DFT results

r²SCAN+rVV10 predicts that the reaction O-[C4H12NSi]* + Hf(NO3)4 → O-Hf(NO3)3* + [C4H12NSi]NO3 at a full inhibitor layer of bis(dimethylamino)dimethylsilane (bound by SiMe2(NMe2)2 + H* → SiC4H12N* + C2H7N; 2.1 per nm²), less one molecule per cell, on amorphous SiO2 with 4.1 OH per 100 Å² of surface (1.45 nm² surface unit cell) (remark: not checked against measurements; one patch of a glass that a learned potential made; the reference layer relaxed to a lower form; the slab has a lower form) has a saddle-point energy relative to the isolated reactants of 1.04 eV, an energy barrier with respect to the adsorbed state of 1.95 eV, a reaction energy from the separated reactants to the adsorbed products of -0.08 eV and a net reaction energy with reactants and products at infinite separation of 0.98 eV.
LAK on r²SCAN geometries predicts that an In atom (bonded to 5 O; 3.76 Å from the defect) at an O vacancy (charge +2; the missing O was bonded to 2 Ga and 2 Zn; nearest metals Ga at 2.1 Å, Zn at 2.2 Å, Zn at 2.3 Å, Ga at 2.3 Å and In at 3.4 Å) in a-InGaZnO4 obtained at a quenching rate of 3 K ps⁻¹ (remark: such values missed their lab check, which had only other elements; a learned potential made the glass) has an indium-115 quadrupolar coupling C_Q of -275 MHz.
harmonic transition-state theory on rev-vdW-DF2 predicts that the dissociation of adsorbed CH3C(CH)CHC(CH2)CH3 into adsorbed CH3C(C)CHC(CH2)CH3 and H on Ru(0001) (remark: this method missed its lab check on barriers) has a log10 of the forward rate coefficient in s⁻¹ at 200 °C of 12.1, a log10 of the forward rate coefficient in s⁻¹ at 300 °C of 12.3, a log10 of the forward rate coefficient in s⁻¹ at 400 °C of 12.5 and a log10 of the site-normalized backward rate constant in s⁻¹ at unit coverages, 300 °C of 7.8.